r2SCAN+SOC run on Cd7ZnS8 in Imm2, neutral Cd vacancy (site 3 of 4), 32-atom cell finished: theoretical max. energy gap near EF = 0.773 eV, theoretical energy gap between occupied and unoccupied states = 0.000 eV
HSE12 run on BaV3O8 in P21/m, S substituting for O (site 3 of 6), 1 in 32 (remark: doubtful) finished: theoretical max. energy gap near EF = 3.442 eV
DFT-HSE06 run on chalcopyrite-type CuPN₂, Ge-on-N substitution, 12.5% Ge doping finished: theoretical max. energy gap near EF = 1.224 eV, theoretical energy gap between occupied and unoccupied states = 0.000 eV
TASK run on Sn₂Ge₂S₃Se₅, two-dimensional (2D) nanosheet finished: theoretical max. energy gap near EF = 1.140 eV, theoretical energy gap between occupied and unoccupied states = 1.140 eV
DFT-HSE06 run on InLaF₆ in Fm-3m, Cl-on-F substitution, 1-in-24 replacement finished: theoretical max. energy gap near EF = 6.630 eV, theoretical energy gap between occupied and unoccupied states = 6.630 eV
DD-r2SCANH run on Rb2ThPbS4 in P2/m finished: theoretical max. energy gap near EF = 3.172 eV, theoretical energy gap between occupied and unoccupied states = 3.172 eV
GLLB-SC run on GeAs₂Te₄ in R-3m finished: theoretical max. energy gap near EF = 0.459 eV, theoretical energy gap between occupied and unoccupied states = 0.459 eV
DFT-HSE06 run on Ta₂TiMgO₈ in C2, Bi-on-Ti substitution, 1-in-4 replacement finished: theoretical max. energy gap near EF = 2.046 eV, theoretical energy gap between occupied and unoccupied states = 0.985 eV, total spin magnetic moment of the cell = 1 Bohr magnetons, maximum site-projected spin moment = 0.198 Bohr magnetons